Calculations on La on Hf's site next to a vacancy of O in HfSiO4 (I41/amd) (charge -2, spin 1/2, about Cs symmetry, nucleus: La with 7 O at 2.32 to 2.62 Å, part of the defect, 3.41 Å from the atom with the most spin) with HSE06 (remark: hardly checked against measurements for such a metal; the isotropic part lacks core polarization) yield a lanthanum-139 principal hyperfine constant closest to zero of -18.4 MHz, a principal ¹³⁹La hyperfine coupling of second-largest magnitude of -33.0 MHz and a principal ¹³⁹La hyperfine coupling of largest magnitude of -55.9 MHz. With r2SCAN, we obtain for an In atom (with a share of the trapped electrons; neighbours O at 2.11, 2.15, 2.24 and 2.38 Å; nearest metal In at 3.15 Å; 2.01 Å from the defect) at an O vacancy (charge 0; the missing O was bonded to 4 In; nearest metals In at 2.0 Å, In at 2.1 Å, In at 2.3 Å, In at 2.8 Å and In at 3.4 Å) in In2O3 with an amorphous structure (remark: such values missed their lab check, which had only other elements; a learned potential made the glass; the structure isn't a minimum in HSE06; it may ionize in a larger cell) a quadrupole coupling constant C_Q of ¹¹⁵In of 345 MHz and an asymmetry η_Q of the quadrupole coupling tensor of 0.71. With ωB97M-V/SMD//B3LYP-D4 with 12 explicit outer waters and a learned potential's vibrations, we obtain for the aqueous conversion of [Ag(C2H8N2)(OH)] (T-shaped, singlet, ligand bound by 2 amine N) to [Ag(C2H8N2)(OH)] (linear, singlet, ligand bound by 1 amine N) (ligand, in any protonation state: ethylenediamine) (remark: not checked against measurements; unsure by about 10 kJ/mol) a ΔG° at 25 °C of 2.0 kJ mol⁻¹. Calculations on substitutional F on the O site neighboring N on the O site (FO–NO) in sinoite (disilicon dinitride oxide) (charge +1, spin 1/2, about Cs symmetry, nucleus: O with 2 Si at 1.62 to 1.63 Å, 5.18 Å from the atom with the most spin, mean of 2 alike) with HSE06 yield a ¹⁷O HFC principal value A_ii (lowest in magnitude) of -1.76 MHz, a ¹⁷O HFC principal value A_ii (second largest in magnitude) of -1.81 MHz, a ¹⁷O HFC principal value A_ii (greatest in magnitude) of -2.95 MHz and a core-polarization contribution to the ¹⁷O isotropic hyperfine coupling constant of 0.23 MHz. Calculations on a free-standing (100) film of 6 cation layers cut from polar orthorhombic (Pca21) Hf0.5Zr0.5O2 (polar axis c, Hf and Zr in alternate planes, in-plane lattice relaxed, with areas as cut, bare, faces named by its polarization as cut) with r²SCAN+rVV10 (remark: not checked against measurements; the film left that phase as it relaxed, and what it became depends on the search; the k-mesh can miss a band edge) yield an electron affinity (EA) on the face with positive polarisation charge of 3.52 eV and an electron affinity (negative polarization face) of 3.51 eV. With PBEsol, we obtain for the band of the bend of NH bonded to three Ti (mixed with the symmetric Ti-N stretch of NH bonded to three Ti; Ti-N stretch of NH bonded to three Ti; the 2nd highest in wavenumber of 3 such; 10 modes per cell) on TiN(111) capped by a complete NH layer at the positions of the next N layer (in-plane cell area of 0.9 nm²) (remark: such values missed their lab check in r2SCAN+rVV10; an idealized termination; less sure, as it couples to atoms that were held) an intensity-weighted average harmonic wavenumber of 612 1/cm. With TASK on r²SCAN geometries, we obtain for selenium-doped GaSb (F-43m) with a dopant concentration of 5.5×10²⁰ atoms/cm³ (3.12% of the antimony replaced) (neutral dopants in a periodic supercell, lattice constants fixed at the undoped r2SCAN+rVV10 values, without SOC) (remark: not checked against measurements) an E_c(L) − E_CBM in the undoped host of 0.225 eV, a dopant-induced change in the L-valley offset from the conduction band edge of 0.061 eV, an E_Δ − E_CBM (undoped, valley at k = 0.81 k_X) of 0.684 eV and a Δ(E_valley − E_c), doped minus undoped, for the CB valley at 0.81 of Γ→X of 0.109 eV. Calculations on V_O + N near the interface of a-SiO2 on a-InGaZnO4 (a-InGaZnO4 side of interface 1, d = 3.3 Å) with HSE06 (remark: one site in one model; the passivant doesn't stay bonded at the defect) yield a net spin polarization N↑ − N↓ in charge state +5 of 0.00 μB, a nearest-neighbor distance of the N atom, to O, charge state +5 of 1.218 Å and a partial charge of the nitrogen atom from intrinsic atomic orbitals, charge state +5 of 0.34 e. With HSE06 on r²SCAN geometries, we obtain for an O atom (bonded to 1 In, 1 Ga and 2 Zn at 1.87 to 2.22 Å) in amorphous In-Ga-Zn oxide (In:Ga:Zn = 2:1:1) (defect-free, quenched sample 8) (remark: such values missed their lab check; a learned potential made the glass; the sign means little, as η is near 1) an electric quadrupole coupling constant C_Q of the O-17 nucleus of -3.20 MHz. With r2SCAN, we obtain for an O atom (bonded to 4 In; 3.17 Å from the defect) at an O vacancy (charge 0; the missing O was bonded to 3 In; nearest metals In at 1.6 Å, In at 2.0 Å, In at 2.1 Å, Zn at 3.6 Å and Zn at 3.6 Å) in amorphous In-Zn oxide (In:Zn = 2:1) (remark: such values missed their lab check; a learned potential made the glass; the sign means little, as η is near 1) an electric quadrupole coupling constant C_Q of the O-17 nucleus of -1.86 MHz and an asymmetry η_Q of the quadrupole coupling tensor of 0.98. Calculations on B on Si's site next to P on Si's site in beta-Si3N4 (P63/m) (charge +1, C1 symmetry, local vibrational mode: the highest of 2 found about its light atoms, in a phonon gap) with r2SCAN (remark: the defect has a further local mode, which wasn't calculated) yield a kinetic energy distribution (KED) fraction for the more strongly contributing of 2 N atoms located 1.67 Å from the defect P of 0.29, a modal KE fraction (N neighbour, 1.66 Å from defect P) of 0.15, a fraction of the mode's kinetic energy localized on the defect's P atom of 0.09, a modal KE fraction (N neighbour, 1.68 Å from defect B) of 0.05, a modal KE fraction (N neighbour, 1.57 Å from defect B) of 0.04 and a KE(N)/KE(mode) for N at 1.67 Å from defect P (lower ratio of 2 such atoms) of 0.02. Calculations on the gas-phase protolysis SiHCl(OH)2 + H2O → SiH(OH)3 + HCl with transition-state theory with Eckart tunneling on PW6B95-D3(BJ)//ωB97X-D3(BJ) (remark: the same calculation in ωB97M-V missed its lab check on rates) yield a log10 of the high-pressure-limit rate constant (cm³ molecule⁻¹ s⁻¹) at 100 °C of -22.9, a log10 of the high-pressure-limit rate constant (cm³ molecule⁻¹ s⁻¹) at 200 °C of -21.1, a log10 of the high-pressure-limit rate constant (cm³ molecule⁻¹ s⁻¹) at 300 °C of -19.9 and a log10 of the high-pressure-limit rate constant (cm³ molecule⁻¹ s⁻¹) at 400 °C of -19.0. With G0W0@ωB97X-D3(BJ)//ωB97X-D3(BJ), we obtain for gaseous MoBr(CO)3 (name: bromotricarbonylmolybdenum) (remark: not checked against measurements) a vertical ionization energy from occupied level 7 (counted from the HOMO, degenerate levels as one) of 11.1 eV, a vertical ionization energy from occupied level 8 (counted from the HOMO, degenerate levels as one) of 11.9 eV, a vertical ionization energy from occupied level 9 (counted from the HOMO, degenerate levels as one) of 15.1 eV, a vertical ionization energy from occupied level 10 (counted from the HOMO, degenerate levels as one) of 15.5 eV, a vertical ionization energy from occupied level 11 (counted from the HOMO, degenerate levels as one) of 15.8 eV and a vertical ionization energy from occupied level 12 (counted from the HOMO, degenerate levels as one) of 16.2 eV. With transition-state theory with Eckart tunneling on ωB97M-V//ωB97X-D3(BJ), we obtain for the gas-phase ligand exchange Cu(P(CH3)3)(acac) + AlCl3 → Cu(P(CH3)3)Cl + Al(acac)Cl2 (acac: acetylacetonate) (remark: not checked against measurements; in ωB97M-V at 300 °C it's limited by collisions, so only an upper bound; a lower saddle may exist; overstated, as the saddle lies below the reactants) a log10 of the high-pressure-limit rate constant (cm³ molecule⁻¹ s⁻¹) at 100 °C of -9.6, a log10 of the high-pressure-limit rate constant (cm³ molecule⁻¹ s⁻¹) at 200 °C of -9.6, a log10 of the high-pressure-limit rate constant (cm³ molecule⁻¹ s⁻¹) at 300 °C of -9.5 and a log10 of the high-pressure-limit rate constant (cm³ molecule⁻¹ s⁻¹) at 400 °C of -9.5. With r2SCAN, we obtain for oxygen interstitial close to the amorphous Al2O3/amorphous In3GaZn2O8 interface (3.6 Å into the amorphous Al2O3 from interface 1, bonded to 1 Al + 1 In + 1 O at charge +1, bonded to 3 Al at charge -2) (remark: one site in one model; shallow levels aren't counted) an equilibrium charge state for E_F = E_VBM of a-In3GaZn2O8 of 0.00 e and a thermodynamically stable charge state for E_F at the a-In3GaZn2O8 CBM of -2 e. Calculations on a Ge vacancy near the interface of SiO2 on relaxed Si0.25Ge0.75(001) (2.1 Å into the Si0.25Ge0.75 from interface 2, at a site bonded to 2 Ge + 2 Si) with r2SCAN (remark: one site in one model; shallow levels aren't counted; the carrier is trapped on other atoms nearby) yield a stable defect charge at E_F − E_V = 0, with E_V that of Si0.25Ge0.75 of -1 e and a q(E_F = E_CBM), Si0.25Ge0.75 of -2 e. Calculations on OH adsorbed on Ir(100) with optB88-vdW//rev-vdW-DF2 (remark: the same calculation in rev-vdW-DF2 missed its lab check) yield a formation energy with H2O(g) and H2(g) as reference states of -0.39 eV. With rev-vdW-DF2, we obtain for the band of the Si-O stretch of OH bonded to Si (mixed with the bend of OH bonded to Si; the lower in wavenumber of 2 such; one mode per cell) at the reacting site after the step O-H* + Ru(EtCp)(dmpd) → O-Ru(dmpd)* + EtCpH (dmpd = 2,4-dimethylpentadienyl) on α-cristobalite SiO2(101) with 4.9 single silanols per nm² (1.6 nm² cell) (remark: not checked against measurements; the product may have lower forms) an infrared band strength per cell for out-of-plane polarisation of 83 km/mol. Calculations on (001)-oriented polar orthorhombic Hf0.5Zr0.5O2 (space group Pca2_1) between short-circuited nitrogen-terminated TiN(111) electrodes (8 cation planes thick, ordered alloy, rock-salt TiN strained to fit the film, abrupt single-domain model, polarization counted from cubic fluorite, with 1/2 O added for each outermost cation at its top interface, at the bottom electrode) with PBEsol on r²SCAN+rVV10 geometries (remark: the same calculation in r2SCAN+rVV10 missed its lab check; an electrode reconstructed; includes any change in the interface's bonding) yield an n-type Schottky barrier for P away from the electrode relative to P toward it of -2.00 eV. With optB88-vdW//rev-vdW-DF2, we obtain for the reaction Al(CH3CH(CH2)CH3)2(Me-amd)* → Al(CH3CH(CH2)CH3)(Me-amd)* + CH3CH(CH2)CH3* on Al-terminated Ni2Al3(10-11) (Me-amd: N,N'-dimethylacetamidinate) (remark: the same calculation in rev-vdW-DF2 missed its lab check; the barrier may be too low, as DFT didn't follow the whole path) an activation barrier relative to the adsorbed reactant of 0.52 eV and a TS energy vs. gas-phase reactant of -2.02 eV. Calculations on an O atom (bonded to 4 In; 3.81 Å from the defect) at an O vacancy (charge 0; the missing O was bonded to 2 In and 1 Ga; nearest metals Ga at 1.6 Å, In at 2.0 Å, In at 2.6 Å, In at 3.1 Å and In at 3.4 Å) in amorphous In-Ga oxide (In:Ga = 2:1) with LAK on r²SCAN geometries (remark: such values missed their lab check; a learned potential made the glass) yield an electric quadrupole coupling constant C_Q of the O-17 nucleus of -2.66 MHz. Calculations on interstitial H near the SiO2/Si0.75Ge0.25(110) interface, with the Si0.75Ge0.25 strained to Si (9.4 Å inside Si0.75Ge0.25 from interface 2, neighbours 1 Ge + 1 Si (charge +1) and 1 Si (charge -1)) with HSE06 (remark: one site in one model; includes a wider rearrangement of the stack; its depth differs with its charge; this method missed its lab check; includes rebonding) yield a mass-weighted structural difference between the equilibrium geometries in charge states +1 and -1 of 23.9 amu^½ Å. With PBEsol on r²SCAN geometries, we obtain for one impact of a neutral 75 eV Ar atom on p(2×2)-reconstructed clean Si(100) with buckled dimers (normal incidence, impact line 1.79 Å from a top Si atom and 0.84 Å from another Si atom 1.4 Å below the top, slab at 0 K, at peak force on the projectile) (remark: not checked against measurements; one trajectory, not a mean) a system potential energy measured from that of the unperturbed target and the free projectile of 20.32 eV. Calculations on the gas-phase reaction Rh(OH)Cl2 + H2O → Rh(OH)2Cl + HCl with collision-limit rate theory on r²SCAN-D4//ωB97X-D3(BJ) (remark: the same calculation in ωB97M-V missed its lab check on rates; no saddle was found, and the real rate may be far lower; a ground state's spin is unsure) yield a log10 of the upper-bound bimolecular rate constant in cm³/(molecule·s) at 100 °C (high-pressure limit) of -16.1, a log10 of the upper-bound bimolecular rate constant in cm³/(molecule·s) at 200 °C (high-pressure limit) of -14.7, a log10 of the upper-bound bimolecular rate constant in cm³/(molecule·s) at 300 °C (high-pressure limit) of -13.8 and a log10 of the upper-bound bimolecular rate constant in cm³/(molecule·s) at 400 °C (high-pressure limit) of -13.1. Calculations on the removal of one surface atom as CoCl3(g) on Cl/Co(0001) with 19.0 Cl atoms nm⁻² adsorbed on the originally clean surface (surface area of 0.63 nm² per cell) with rev-vdW-DF2//r²SCAN+rVV10 (remark: not checked against measurements; a lower structure may exist; a rebuilt layer, which a real surface needn't reach; an upper bound; its electronic state is in doubt) yield an energy required for removal at the least strongly held site found, any ligands being taken from the surface of 2.23 eV. Calculations on substitutional Hf on the Al site neighboring interstitial O (Hf(Al)–O(i)) in sapphire (alumina) (charge state +2, C1 symmetry) with r2SCAN yield an O–O bond length at the defect of 1.380 Å and a net spin magnetic moment of 1 μB. With optB88-vdW//rev-vdW-DF2, we obtain for CH3CHOH adsorbed on Mo(110) precovered with 10.7 O per nm² (1.12 nm² cell) (remark: the same calculation in rev-vdW-DF2 missed its lab check on clean surfaces; the layer has a lower arrangement that the search missed) an E_form (ref. CH4(g), H2O(g), H2(g)) of 1.07 eV. Calculations on a Zn atom (bonded to 4 O; 3.96 Å from the defect) at an O vacancy with one H 4.0 Å away (charge -1; as H on metal; the missing O was bonded to 2 In and 2 Zn; the metals nearest to the vacant site are In at 1.3 Å, In at 1.7 Å, In at 2.8 Å, Zn at 3.8 Å and Ga at 3.8 Å) in amorphous In-Ga-Zn oxide (In:Ga:Zn = 3:1:2) with r2SCAN (remark: such values missed their lab check; a learned potential made the glass; metals trap two of the electrons, and in HSE06 such forms are almost never as stable as charge +1) yield a nuclear quadrupole coupling constant C_Q of ⁶⁷Zn of 30.3 MHz and an asymmetry η_Q of the quadrupole coupling tensor of 0.86. With RPBE on r²SCAN geometries, we obtain for the recoil ejection of H from the surface of HCl-modified H:Si0.5Ge0.5(100)-(2×1) (1.6 added HCl/nm², originally one H per dimer atom) (H bonded to 1 surface Ge atom and 0.49 Å lower than the highest atom, initial velocity along the outward normal, 1.22 nm² supercell, T = 0 K) (remark: not checked against measurements) a ΔE for removal of neutral H to infinity (all atoms frozen) of 2.95 eV. Calculations on the O2 interstitial in amorphous Ga2O3 with DD-PBE0 (remark: a learned potential made the glass; not checked against measurements; only 4 of 8 sites gave a value; it may sooner change its charge at most sites; a lower hop is often missed; one hop doesn't show how mobile it is; the sites that gave a value needn't be typical) yield a σ of the lowest single-hop migration energy E_m of O2 over void-adjacent sites (q = 0) of 0.79 eV. With optB88-vdW//rev-vdW-DF2, we obtain for Ta(CH3)(NH3)Cl2* → Ta(NH3)Cl2* + CH3* on the N-terminated ε-TaN(10-11) surface (remark: the same calculation in rev-vdW-DF2 missed its lab check) an activation barrier relative to the adsorbed reactant of 0.58 eV. Calculations on an O vacancy with added 2 H near the interface of SiO2 on 4H-SiC(11-20) (a-SiO2 side of interface 1, d = 0.6 Å) with HSE06 (remark: one site in one model; this method missed its lab check) yield an isotropic HFCC (29Si) of the atom with the largest spin population, charge state -1 of -665.2 MHz.